Computed values

- BiCu2O4(110) in I41/a: r²SCAN+U+rVV10 E_surf 1.17 J/m^2